| crystal | space group | system | method | calculated band gap [eV] | experiment |
|---|---|---|---|---|---|
| VGe<sub>2</sub> | P6<sub>2</sub>22 | in the TiGe<sub>2</sub> lattice | PBEsol+SOC | 0.00 | - |
| Sr<sub>2</sub>Mg<sub>5</sub>Ga<sub>3</sub> | Amm2 | - | HSE | 0.00 | - |
| Zn<sub>2</sub>GeO<sub>4</sub> | I-42m | in the Zn<sub>2</sub>SiO<sub>4</sub> lattice | HSE | 4.08 | unstrained Zn2GeO4 (willemite, R-3): band gap 4.6 eV |
| Sc<sub>2</sub>AlInO<sub>6</sub> | P2<sub>1</sub>/c | - | r2SCAN0+SOC | 7.19 | - |
| MgInAlSe<sub>4</sub> | I-4 | - | r²SCAN | 2.37 | - |
| Al<sub>4</sub>InP<sub>4</sub>Sb | I-4 | - | evGW0@r2SCAN | 2.23 | - |
| Sr<sub>2</sub>CuGa<sub>3</sub> | Pmm2 | - | HSE | 0.00 | - |
| InAl<sub>3</sub>PAs<sub>3</sub> | Pmm2 | - | r2SCAN+D3(BJ)-ATM | 1.59 | - |